Calculated properties

An In atom (bonded to 5 O; 3.63 Å from the defect) at interstitial H (charge +1; as a hydroxyl; nearest metals Ga at 2.4 Å, In at 2.7 Å, Ga at 2.8 Å, Ga at 3.0 Å and In at 3.2 Å) in amorphous In-Ga-O with In:Ga = 2:1 was studied in r²SCAN (remark: such values missed their lab check, which had only other elements; a learned potential made the glass), where its quadrupole coupling C_Q of ¹¹⁵In equals 256 MHz and its field-gradient asymmetry η equals 0.52. Within r²SCAN, an In atom (bonded to 5 O; to 6 O without the defect; 3.78 Å from the defect) at an O vacancy (charge +2; the missing O was bonded to 2 In and 1 Zn; nearest metals In at 2.0 Å, In at 2.1 Å, Zn at 2.3 Å, Ga at 3.1 Å and Zn at 3.2 Å) in low-density a-InGaZnO4 (ρ = 5.24 g/cm³) (remark: such values missed their lab check, which had only other elements; a learned potential made the glass; includes a lasting rearrangement of the glass) is found to have a quadrupole coupling C_Q of ¹¹⁵In of -147 MHz and a field-gradient asymmetry η of 0.43. Within r²SCAN, an In atom (bonded to 6 O; 3.60 Å from the defect) at an O vacancy (charge +2; the missing O was bonded to 2 In and 2 Zn; nearest metals Zn at 2.2 Å, In at 2.4 Å, In at 2.5 Å, Zn at 2.7 Å and Ga at 3.4 Å) in amorphous In-Ga-Zn oxide (In:Ga:Zn = 3:1:1) (remark: such values missed their lab check, which had only other elements; a learned potential made the glass) is found to have a quadrupole coupling C_Q of ¹¹⁵In of -113 MHz and a field-gradient asymmetry η of 0.40. Within HSE06 on r²SCAN geometries, an In atom (bonded to 6 O at 2.08 to 2.32 Å) in a-In–Ga–Zn–O with cation ratio In:Ga:Zn = 10:1:1 (quenched sample no. 2, free of defects) (remark: such values missed their lab check, which had only other elements; a learned potential made the glass) is found to have a quadrupole coupling C_Q of ¹¹⁵In of 263 MHz. An In atom (bonded to 5 O; 3.44 Å from the defect) at an O vacancy holding one H (charge +1; as H on metal; the missing O was bonded to 2 In, 1 Ga and 1 Zn; nearest metals Ga at 1.9 Å, Zn at 2.5 Å, In at 2.7 Å, In at 3.1 Å and In at 3.6 Å) in a-In–Ga–Zn–O with cation ratio In:Ga:Zn = 3:2:1 was studied in LAK on r²SCAN geometries (remark: such values missed their lab check, which had only other elements; a learned potential made the glass), where its quadrupole coupling C_Q of ¹¹⁵In equals 160 MHz. An In atom (bonded to 5 O; 3.46 Å from the defect) at interstitial H (charge -1; as H on metal; nearest metals In at 1.8 Å, Zn at 2.2 Å, Zn at 2.5 Å, Zn at 3.2 Å and In at 3.3 Å) in a-In–Ga–Zn–O with cation ratio In:Ga:Zn = 5:1:6 was studied in LAK on r²SCAN geometries (remark: such values missed their lab check, which had only other elements; a learned potential made the glass; usually not the lowest form at this charge), where its quadrupole coupling C_Q of ¹¹⁵In equals 173 MHz. An In atom (neighbours O at 2.11, 2.14, 2.15, 2.17 and 2.18 Å; nearest metal Ga at 3.17 Å; 2.36 Å from the defect) at an O vacancy (charge +2; the missing O was bonded to 4 In; nearest metals In at 2.1 Å, In at 2.4 Å, In at 2.5 Å, In at 2.6 Å and Zn at 3.7 Å) in a-In–Ga–Zn–O with cation ratio In:Ga:Zn = 5:1:3 was studied in HSE06 on r²SCAN geometries (remark: such values missed their lab check, which had only other elements; a learned potential made the glass), where its quadrupole coupling C_Q of ¹¹⁵In equals -132 MHz and its field-gradient asymmetry η equals 0.58. An In atom (bonded to 5 O; to 6 O without the defect; 2.28 Å from the defect) at an O vacancy (charge +2; the missing O was bonded to 4 In; nearest metals In at 2.3 Å, In at 2.3 Å, In at 2.5 Å, In at 2.6 Å and Ga at 3.7 Å) in a-In–Ga–Zn–O with cation ratio In:Ga:Zn = 4:1:1 was studied in r²SCAN (remark: such values missed their lab check, which had only other elements; a learned potential made the glass), where its quadrupole coupling C_Q of ¹¹⁵In equals 173 MHz and its field-gradient asymmetry η equals 0.52.